Simulation summary

| Formula | Symmetry | Functional | Remark | Result |
|---|---|---|---|---|
| Y2GeO5 | C2/c | DFT (r2SCAN) | - | highest infrared-active longitudinal optical mode frequency 860 1/cm |
| SrSc2Se4 | Cmcm | r²SCAN+rVV10 and r²SCAN | - | centre of the most intense infrared absorption band 174 1/cm; maximum IR mode intensity 1198 km/mol; IR intensity summed over all modes 3610 km/mol; highest infrared-active longitudinal optical mode frequency 311 1/cm |
| cubic O7 P2 Se1 | #205 | DFT (r2SCAN) | has imaginary modes; without LO-TO splitting | highest optical phonon frequency at Γ 1230 1/cm |
| monoclinic Bi2 Mg1 O6 Pt1 | #14 | DFT (r2SCAN) | - | vibrational free energy F_vib at T = 50 K 59 meV per atom; vibrational free energy F_vib at T = 100 K 56 meV per atom; vibrational free energy F_vib at T = 200 K 45 meV per atom; vibrational free energy F_vib at T = 298 K 26 meV per atom; vibrational free energy F_vib at T = 600 K -70 meV per atom; vibrational free energy F_vib at T = 1000 K -254 meV per atom |